{"formula": "Tl2NdSmSe4", "sg": "P2/m", "xc": "r2SCAN+rVV10", "energy separation between the two highest valence bands [eV]": 0.81}
{"formula": "C2H4Cl2Pt", "sg": "P-1", "xc": "r2SCAN+rVV10", "energy separation between the two highest valence bands [eV]": 0.00}
{"formula": "TiSn2O4", "sg": "P42/mbc", "xc": "r2SCAN meta-GGA", "energy separation between the two highest valence bands [eV]": 0.00}
{"formula": "triclinic MoO3·H2O", "xc": "r2SCAN+rVV10", "energy separation between the two highest valence bands [eV]": 0.02}
{"formula": "Nd2W3O12", "sg": "C2/c", "xc": "r2SCAN meta-GGA", "energy separation between the two highest valence bands [eV]": 0.00}
{"formula": "CsGaF4", "sg": "P4/mmm", "xc": "r2SCAN meta-GGA", "energy separation between the two highest valence bands [eV]": 0.00}
{"formula": "Lu2Mo3O12", "sg": "Pbcn", "xc": "r2SCAN meta-GGA", "energy separation between the two highest valence bands [eV]": 0.00}
{"formula": "SrCa2Ti2O7", "sg": "P42/mnm", "xc": "r2SCAN meta-GGA", "energy separation between the two highest valence bands [eV]": 0.00}